Computed values

Compound; System; Method; Remark; Lower bound on log10 of the uptake rate on hydrogen-terminated silicon relative to SiO2 at 150 °C; Upper limit on the base-10 logarithm of the ratio of precursor uptake rates on hydrogen-passivated silicon versus SiO2 at 150 °C
H-passivated Si(100)-2×1 surface (one H per dimer atom) relative to amorphous SiO2 with 4.1 OH groups per nm²; initial uptake of dicarbonyl(methylcyclopentadienyl)(nitrosyl)molybdenum with no inhibitor, precursor at 10 Pa; transition-state theory on optB88-vdW//r2SCAN+rVV10 (no better than guessing on published processes); "r2SCAN+rVV10 missed its lab check on sticking probabilities; first steps on ideal surfaces, not a film's selectivity; one patch of a glass that a learned potential made; the limits are for a further step that takes 1 s or no time; the slab has a lower form; this approach missed its lab check on selectivity"; -15.4; -4.3